crystal & symmetry & method & formation enthalpy [eV atom⁻¹] \\
\hline
Al$_2$GaSb$_2$As & P3m1 & PBE+D4 & -0.2 \\